1 ML H(fcc)/Ru(0001), surface Ru atom (bonded to 2 H and 9 Ru, and to O of the adsorbate; level with the adsorbate-free surface's top heavy atom; one of 3 alike) beside reacted MeCHO (turned into C2H5O (with H from the slab, on Ru)), coverage 0.99 per nm² by RPBE ΔSCF on r2SCAN+rVV10 geometries (remark: other products may be lower) => Ru 3d5/2 binding energy (referenced to the Fermi level, calibrated to one measured line) 279.98 eV, Ru 3d5/2 core-level shift with respect to the substrate line -0.02 eV
bare RuAl(110), Ru atom (bonded to 10 C) of intact adsorbed RuCp2, coverage 1.00 per nm² by r2SCAN ΔSCF on r2SCAN+rVV10 geometries (remark: its lab check passed, but had no case like this; its calibration, in a metal, may not carry over; at best metastable, as a reacted form is lower; a charge-transfer final state, so the main line may lie higher; less sure for a transition metal in a compound) => Ru 3d5/2 binding energy (referenced to the Fermi level, calibrated to one measured line) 280.48 eV